* monoclinic ordered Sr$_2$Mg$_{0.5}$Zn$_{0.5}$Sb$_{1.5}$As$_{0.5}$ (space group #8): M06-SX (remark: doubtful: it includes the strain energy of another functional's geometry) enthalpy of mixing ΔH$_{mix}$ from the Cm end members Sr$_4$MgZnSb$_4$ and Sr$_4$MgZnAs$_4$ 2.168 meV/atom